[r2SCAN-L] MgNbPt2 (No. 123): near-Fermi-level density of states (DOS, window half-width ≈ 0.2 eV) = 0.398 states/eV per atom
[LAK] PtCoO2 (R-3m): near-Fermi-level density of states (DOS, window half-width ≈ 0.2 eV) = 0.112 states/eV per atom
[WC] W5Al (No. 123): near-Fermi-level density of states (DOS, window half-width ≈ 0.2 eV) = 1.002 states/eV per atom
[DFT-LDA] Au4SnSiBi4 (No. 6): near-Fermi-level density of states (DOS, window half-width ≈ 0.2 eV) = 0.471 states/eV per atom